Simulation summary

[r2SCAN] Si8C7Ge (F-43m), P substituting for C (site 2 of 2), 1 in 28 (remark: doubtful: the moment doesn't fit the electron count, so bands are partly filled on this k-mesh): computed E_LUMO − E_HOMO = 0.000 eV
[r2SCAN+D3(BJ)-ATM] TaVW4Mo2 (P-4m2), neutral W vacancy (site 3 of 3), 32-atom cell, from the pure elements: formation energy E_f = 4.18 eV
[HSE06] In₄P₂AsSb (P4̄m2, No. 115), neutral arsenic-on-phosphorus antisite defect, 32 atoms/cell: average outward displacement of the defect's nearest neighbors = 0.060 Å, largest host-atom relaxation distance = 0.066 Å
[LDA] BaMgGe (P2₁3, No. 198): computed energy band gap = 0.30 eV
[r2SCAN-L] Ti5Ru (P63/mmc), (10-10) surface, 14.1 Å film: D(E) averaged from about 0.2 eV below to about 0.2 eV above EF = 1.448 states/eV per atom
[PBEsol] Ba₃AuAg₃, (100) surface slab, ca. 11 Å thick, in the ordered crystal's own setting: electron work function = 2.45 eV
[HISS+SOC] TaGeSb(100) surface (P4/nmm, No. 129), t_film = 5.6 Å: electron work function = 4.77 eV
[PBEsol] CsBiSSe (R3m, No. 160): Hill-averaged shear modulus GH = 20.66 GPa, VRH Young's modulus = 52.41 GPa, C11 = 65.09 GPa, C12 = 18.53 GPa, C13 = 26.19 GPa, C33 = 68.60 GPa